DFT results

Crystal; Space group; Case; Method; Result
CuAu-ordered InAlAs2; P-4m2; Ge on As's site; the study of a defect (r2SCAN+rVV10, against HSE06's band edges, with one trapped carrier's self-interaction removed); defect formation energy at mid-gap under the most favorable growth conditions 0.74 eV
Sr3In2(AsO4)4; P21/c; -; hybrid DFT (HSE06); calculated energy band gap 4.95 eV
Mn5Os3; Amm2; no spin; DFT (r2SCAN); calculated energy band gap 0.00 eV
Hf6CN2; P-31m; -; DFT (r2SCAN); "calculated density 12.98 g/cc; decomposition energy ΔE_d (compound minus competing phases) 19 meV atom⁻¹; cohesive energy per atom 7.31 eV per atom; DOS at the Fermi level 0.81 per eV per atom"